First-principles data

Task: estimate the PET-MAD-S 1.6 (machine-learned potential) result for HfTiSi2O8 in Pm (-1% biaxial strain in the (001) plane).
Answer: E(ε) − E(0) 2.479 meV/atom and average in-plane normal stress (+ tensile, − compressive) -4.108 GPa